Ca1 Ge1 O5 Ti1 (C2/c, No. 15) was studied in TPSSh, where its theoretical band gap equals 3.93 eV. Within r2SCAN+rVV10, Ge6 Se8 Sn1 (R$\bar{3}$, No. 148) (+2.4% shear, axes [1$\bar{1}$00] and [0001]) is found to have a theoretical band gap of 0.54 eV. Within rMS-RPBEl, the sodium manganese sulfide Na$_2$MnS$_2$ (Ibam, No. 72) (in the Na$_2$CoS$_2$ lattice) is found to have a theoretical band gap of 0.54 eV. Ir$_2$Cu$_3$Al$_3$ intermetallic (P3m1, No. 156) (+1.5% biaxial (0001) strain at constant perpendicular cell length) was studied in revTPSS, where its theoretical band gap equals 0.00 eV. Within HSE06, ZrMo2SnSe8 (P2/m) is found to have a theoretical band gap of 0.00 eV. Cl4 H2 Si2 (P2$_1$/c, No. 14) (+1% uniaxial strain parallel to [001]) was studied in HSE06, where its theoretical band gap equals 5.80 eV. Br2 I2 Rb2 Sn1 (I4/mmm, No. 139) was studied in AM05, where its theoretical band gap equals 1.04 eV. Within HSE12s, Al1 In1 Se2 Te1 (Cm, No. 8) (in the InAlTeS$_2$ lattice) is found to have a theoretical band gap of 1.19 eV.